Simulation summary

PBE0-D3(BJ)/SMD//B3LYP-D4 gives the aqueous cleavage of the Si-H bond of SiH(SiH3)(OH)-H (a cluster model of silicon) by OH⁻ (3 further explicit waters, etchant at 1 mol/L, associative path) (remark: this method missed its lab check) a relative Gibbs energy of the pre-reactive complex (25 °C, separated reactants as zero) of -13.5 kJ/mol, a Gibbs free energy of the first transition state (Si-O bond formation) relative to the separated reactants at 25 °C of 40.1 kJ/mol, a Gibbs free energy at 25 °C of adduct intermediate Int1 referenced to the infinitely separated reactants of 18.1 kJ/mol, a ΔG‡(TS2) with respect to the separated reactants for Si–H bond scission at 25 °C of 35.3 kJ/mol, a relative free energy of the bond-cleaved second intermediate bearing a new group on its center (25 °C, sum of isolated reactants set to zero) of 8.5 kJ/mol and a relative Gibbs energy of the post-reaction complex (25 °C, separated reactants as zero) of -78.0 kJ/mol.

DLPNO-CCSD(T)/CBS//B3LYP-D4 plus ωB97M-V/SMD solvation with no outer waters gives the ligand exchange reaction [GeCl(H₂O)₂]⁺ + Cl⁻ → [GeCl₂(H₂O)] + H₂O in water (remark: the same calculation in ωB97M-V/SMD missed its lab check; the method's mean absolute error on like measurements is 9.5 log units) a base-10 logarithm of the binding constant K at 25 °C of 13.6.

RPBE on rescaled r²SCAN geometries predicts that a suspended 0.65 nm diameter [0001]-oriented nanowire of Ta₂N in #164 (12 atoms per repeat, as Ta8N4, 300 K, current along the wire) (remark: not checked against measurements; another spin state competes) has a ballistic conductance for a Fermi level shift of -0.2 eV of 1.40 G₀, a ballistic conductance for a Fermi level shift of -0.1 eV of 1.12 G₀, a ballistic conductance for a Fermi level shift of +0.1 eV of 1.48 G₀ and a ballistic conductance for a Fermi level shift of +0.2 eV of 2.34 G₀.

ωB97M-V/SMD//B3LYP-D4 with 12 explicit outer waters predicts that the aqueous species Hf(HPO₄)(H₂PO₄)(OH)₃(H₂O)²⁻ (octahedral, singlet, ligand bound by 2 phosphoryl O, protonated at phosphoryl O ×3; ligand, in any protonation state: phosphate) has a total IAO charge on the outer water molecules of -0.43 e.